Computed values

BN [F-43m], C on B's site next to Mg on B's site, charge -1, spin 1/2, about C1 symmetry, nucleus: N with 3 B at 1.49 to 1.50 Å, 2.09 Å from the atom with the most spin | HSE06 hybrid DFT (remark: this charge is never the stable one) | isotropic part of the nitrogen-14 hyperfine tensor 72.8 MHz | nitrogen-14 anisotropic hyperfine parameter (A∥ − a)/2 9.98 MHz | ¹⁴N quadrupole coupling constant e²qQ/h -1.68 MHz | asymmetry parameter η 0.06 | net spin within the atom's Voronoi cell 0.179 electrons | s-orbital spin population in the atom's PAW sphere 0.025 electrons
aluminum nitride, Be_Al–V_Al center, charge -1, spin 3/2, about Cs symmetry, nucleus: N with 1 Be at 1.76 Å and 2 Al at 1.87 Å, with the most spin | r2SCAN on HSE06 geometries (remark: a state with opposed spins is lower; the ground state is unsure; in a test radical the isotropic part was over 25% off the all-electron value) | isotropic part of the nitrogen-14 hyperfine tensor 15.8 MHz | nitrogen-14 anisotropic hyperfine parameter (A∥ − a)/2 11.8 MHz
β-silicon nitride [P63/m, #176], Hf_Si–V_N center, charge 0, spin 1/2, on the N site with 3 Si at a mean 1.73 Å, about Cs symmetry, nucleus: N with 3 Si at 1.72 to 1.75 Å, 3.52 Å from the atom with the most spin, mean of 2 alike | PBEsol on HSE06 geometries | isotropic part of the nitrogen-14 hyperfine tensor 10.5 MHz | nitrogen-14 anisotropic hyperfine parameter (A∥ − a)/2 2.02 MHz | ¹⁴N quadrupole coupling constant e²qQ/h -2.07 MHz | net spin within the atom's Voronoi cell 0.041 electrons
gallium nitride, As_N–Fe_Ga center, charge +2, spin 5/2, about Cs symmetry, nucleus: N with 1 Fe at 1.91 Å and 3 Ga at 1.95 to 1.99 Å, 1.91 Å from the atom with the most spin, mean of 2 alike | DD-PBE0 on HSE06 geometries (remark: a state with opposed spins is lower; not HSE06's ground state) | isotropic part of the nitrogen-14 hyperfine tensor 3.29 MHz | nitrogen-14 anisotropic hyperfine parameter (A∥ − a)/2 0.58 MHz | ¹⁴N quadrupole coupling constant e²qQ/h 0.63 MHz | net spin within the atom's Voronoi cell 0.177 electrons